First-principles data

Formula  Space group  Case  Functional  Remark  Result  experimental value
BaMnSO2  P4/mmm  on the lattice of SrMnSO2  PBE  -  largest spin moment on one atom 2.606 μB  -
Sn₂VTaS₆TeSe  P3m1, No. 156  +2.4% biaxial strain in the (0001) plane, other dimensions held  vdW-DF-cx  doubtful: it includes the strain energy of another functional's geometry  energy relative to the unstrained cell 26.41 meV/atom  -
NbSiC2  P63mc  at 5 GPa  PBEsol  -  lowest optical phonon at the zone centre (negative if imaginary) 82.36 cm⁻¹  -
TaTiSi₄  P2₁/m, No. 11  P21/m order with 67% unlike pairs  vdW-DF-C09  -  computed band gap 0.00 eV  -
GaAlP2  P3m1  +1.2% biaxial strain in the (11-20) plane  LDA  -  volume 20.2 Å³ per atom  -
Ga3Al2N3Sb2  R3m  -  PBEsol  -  density 5.521 g/cm³; mean distance to the nearest neighbour 2.087 Å; lattice constant a 3.134 Å; lattice constant c 58.22 Å; mean distance from the N site to its 4 nearest neighbours 1.931 Å  -
A15 OsMo₃  Pm3̄n, No. 223  +2.4% biaxial strain in the (001) plane, other dimensions held  PET-OMat-S (machine-learned potential)  without LO-TO splitting  top optical phonon 236 cm⁻¹  -
cubic calcium zirconate  -  at 2.5 GPa  PET-OMat-S (machine-learned potential)  -  bulk modulus 167 GPa  CaZrO3 (Pnma) at ambient pressure: bulk modulus = 154 GPa
CdHgSeTe  R3m, No. 160  -  PET-MAD-S 1.6+D3(BJ) (machine-learned potential)  -  volume 31.7 Å³ per atom  -
NiPd₃Co₂Fe₂  P2/m, No. 10  +0.8% biaxial strain in the (001) plane  PW91  -  computed band gap 0.00 eV  -
Ga₃PAs₂  Cc, No. 9  -  PBEsol  doubtful: it includes the strain energy of another functional's geometry  energy of formation -0.33 eV per atom  -
Mo₃NbS₇Se  P3m1, No. 156  -  PBE+D3(BJ)  -  energy of formation -1.00 eV per atom  -
PbSi₃CGe₃  Pmm2, No. 25  -  r2SCAN  doubtful  density of states within about 0.2 eV of the Fermi level 0.009 states/eV per atom  -
Ge₂C₃  R3m, No. 160  -0.75% biaxial strain in the (0001) plane  r2SCAN+rVV10  -  lattice constant a 2.851 Å; lattice constant c 46.77 Å; density 5.486 g/cm³; mean distance to the nearest neighbour 1.769 Å; shortest distance from Ge to its first shell of neighbours 1.853 Å; longest distance from Ge to its first shell of neighbours 2.502 Å  -
GaScO₃  R32, No. 155  on the lattice of InGaO3  PBEsol  doubtful  hole mass (harmonic mean over directions) 1.232 m_e  -
1T-tin diselenide  -  +1.5% uniaxial strain along [11-20], other dimensions held  PBE+D3(BJ)  without LO-TO splitting  top optical phonon 237 cm⁻¹  -